## Janus SnSSe (P3m1), +1% biaxial strain in the (0001) plane
PBE+D3(BJ) results
shear modulus (Hill average): 20.97 GPa
Young's modulus (Hill average): 52.24 GPa
elastic constant C11: 106.7 GPa
elastic constant C12: 28.71 GPa
elastic constant C13: 16.74 GPa

## B2 YRh (Pm-3m)
PET-OMAD-S (machine-learned potential) results
shear modulus (Hill average): 31.32 GPa
Young's modulus (Hill average): 85.85 GPa
elastic constant C11: 142.4 GPa
elastic constant C12: 94.39 GPa
elastic constant C44: 37.41 GPa
Poisson's ratio (Hill average): 0.370

## rhombohedral Al2PAs (R-3m)
MACE-MPA-0 (machine-learned potential) results
shear modulus (Hill average): 43.21 GPa
Young's modulus (Hill average): 112.3 GPa
elastic constant C11: 150.0 GPa
elastic constant C12: 64.30 GPa
elastic constant C13: 68.00 GPa
elastic constant C33: 140.3 GPa

## NiAgCu2 (I4/mmm)
PET-OMat-S (machine-learned potential) results
shear modulus (Hill average): 41.83 GPa
Young's modulus (Hill average): 114.1 GPa
elastic constant C11: 168.3 GPa
elastic constant C12: 122.6 GPa
elastic constant C13: 127.6 GPa
elastic constant C33: 167.6 GPa

## cubic ZrTi3N4 (Pm-3m)
PET-OMAD-S (machine-learned potential) results
shear modulus (Hill average): 147.8 GPa
Young's modulus (Hill average): 370.7 GPa
highest zone-centre vibration of the computed cell: 637.3 cm⁻¹
energy of mixing from TiN and ZrN in the Fm-3m structure: 65.96 meV/atom
Poisson's ratio (Hill average): 0.254
longitudinal speed of sound in a polycrystal: 8.628 km/s

## wurtzite ZnO (P63mc), -1% biaxial strain in the (0001) plane
GGA-PBEsol results
shear modulus (Hill average): 38.60 GPa
Young's modulus (Hill average): 106.8 GPa
elastic constant C11: 204.6 GPa
elastic constant C12: 130.7 GPa
elastic constant C13: 118.0 GPa
lab value: unstrained ZnO (P63mc): shear modulus = 44.2 GPa, Young's modulus = 123.5 GPa (bulk reference value, conventional grain size), C11 = 210 GPa (single crystal); unstrained ZnO (wurtzite, P63mc): C12 = 121 GPa; unstrained ZnO (zincite, P63mc): C13 = 105.1 GPa (single crystal, 298 K)

## wurtzite HgTe
PET-OMAD-S (machine-learned potential) results
shear modulus (Hill average): 10.02 GPa
Young's modulus (Hill average): 27.62 GPa
elastic constant C11: 51.76 GPa
elastic constant C12: 35.83 GPa
elastic constant C13: 25.34 GPa
elastic constant C33: 63.81 GPa
lab value: HgTe (F-43m): shear modulus = 14.6 GPa (290 K, Hill average from single-crystal stiffnesses), Young's modulus = 39.4 GPa (290 K, Hill average from single-crystal stiffnesses)

## monoclinic LaCuO2 (C2/m)
GGA-PBEsol results
remark: doubtful: it relaxed to a cell whose proportions differ from the given one's by over 8%
shear modulus (Hill average): 26.85 GPa
Young's modulus (Hill average): 74.49 GPa
elastic constant C11: 165.2 GPa
elastic constant C12: 71.21 GPa
elastic constant C13: 80.67 GPa
elastic constant C33: 205.0 GPa